Computed values

Calculations on tetragonal Mn2FeAlC (space group No. 123) with r²SCAN yield a volume per atom of 12 Å³ per atom. Calculations on hexagonal LaAl2 (space group No. 194) with r²SCAN yield a volume per atom of 23 Å³ per atom. Calculations on CdCO2I2 (space group P21/c) with r²SCAN+rVV10 yield a volume per atom of 26 Å³ per atom. With r²SCAN, we obtain for rhombohedral AuGaO2 (space group No. 166) a volume per atom of 12 Å³ per atom.